Calculated properties

| formula | case | functional | remark | thermodynamic threshold (T = 0 K) [eV] |
|---|---|---|---|---|
| gas-phase dissociative electron attachment e⁻ + SiH2F(NsBu2) → SiH2F + NsBu2⁻ | - | r²SCAN-D4//ωB97X-D3(BJ) | not checked against measurements | 3.05 |
| electron-impact fragmentation of HNC gas into the anion CN⁻ and the atomic cation H⁺ | parent molecule: hydrogen isocyanide | r²SCAN-D4//ωB97X-D3(BJ) | not checked against measurements | 14.52 |
| gas-phase dissociative electron attachment e⁻ + Ge(OEt)2 → Ge(OEt) + OEt⁻ | - | B2GP-PLYP-D3(BJ)//ωB97X-D3(BJ) | not checked against measurements | 2.38 |
| dissociative electron attachment to gas-phase PtCl2(CO)2 yielding Cl⁻ and PtCl(CO)2 | - | PBE0-D3(BJ)//ωB97X-D3(BJ) | not checked against measurements | -0.19 |
| gas-phase dissociative electron attachment e⁻ + InMe2 → InMe + CH3⁻ | - | B2GP-PLYP-D3(BJ)//ωB97X-D3(BJ) | not checked against measurements | 1.05 |
| gas-phase dissociative ionization e⁻ + GeMe3(SiH3) → GeMe3 + SiH3⁺ + 2 e⁻ | - | ωB97M-V//ωB97X-D3(BJ) | not checked against measurements | 11.13 |
| gas-phase ion-pair formation e⁻ + GaCpCl2 → GaCpCl⁺ + Cl⁻ + e⁻ | - | PBE0-D3(BJ)//ωB97X-D3(BJ) | not checked against measurements | 7.09 |
| gas-phase ion-pair formation e⁻ + BMe(OH)2 → B(OH)2⁺ + CH3⁻ + e⁻ | - | PBE0-D3(BJ)//ωB97X-D3(BJ) | not checked against measurements | 11.30 |
| polar dissociation of an isolated OsOCl molecule to OsCl⁺ and O⁻ by electron impact | - | ωB97M-V//ωB97X-D3(BJ) | not checked against measurements | 12.99 |
| reaction IrH(PF3)(g) + e⁻ → Ir(PF3)⁺(g) + H(g) + 2e⁻ | - | ωB97M-V//ωB97X-D3(BJ) | not checked against measurements; unsure, as CCSD(T) disagrees; includes a large, rough spin-orbit shift | 10.84 |
| the gas-phase ion-pair formation e⁻ + InCl3 → InCl2⁺ + Cl⁻ + e⁻ | - | B2GP-PLYP-D3(BJ)//ωB97X-D3(BJ) | not checked against measurements | 8.21 |
| the gas-phase dissociative electron attachment e⁻ + MoOCl(NH2) → MoOCl + NH2⁻ | - | B2GP-PLYP-D3(BJ)//ωB97X-D3(BJ) | not checked against measurements; a ground state's spin is unsure | 3.10 |